DFT results

Within rev-vdW-DF2, Ir(hfac)(CO)2 adsorbed on Ir(211) precovered with 1.1 hfac per nm² (1.82 nm² cell, hfac: hexafluoroacetylacetonate) (remark: this method missed its lab check on clean surfaces; an adsorbed state may be short-lived) is found to have an adsorption energy penalty vs. the clean surface (positive = weaker binding) of 0.28 eV. Within rev-vdW-DF2, (CH3)3CNH2 adsorbed on Mo(110) in the presence of 1.7 preadsorbed ethylbenzene molecules per nm² (1.75 nm² cell, PhEt: ethylbenzene) (remark: this method missed its lab check on clean surfaces; the search may have missed a lower arrangement of the layer; the clean surface's cell may differ in width) is found to have an adsorption energy penalty vs. the clean surface (positive = weaker binding) of 0.21 eV. OOH adsorbed on CH3-precovered Ru(0001) with 5.9 CH3 per nm² (lateral cell area: 1.02 nm²) was studied in optB88-vdW//rev-vdW-DF2 (remark: the same calculation in rev-vdW-DF2 missed its lab check on clean surfaces; an adsorbed state may be short-lived; a bond is so stretched that an adsorbate may be little more than its pieces; includes a transfer of charge that depends on the cell, and is probably overstated), where its adsorption energy penalty vs. the clean surface (positive = weaker binding) equals 0.35 eV. HCOO adsorbed on Rh(111) precovered with 1.9 (EtCp) per nm² (1.57 nm² cell) was studied in rev-vdW-DF2 (remark: this method missed its lab check on clean surfaces; the clean surface's cell may differ in width), where its adsorption energy penalty vs. the clean surface (positive = weaker binding) equals -0.06 eV.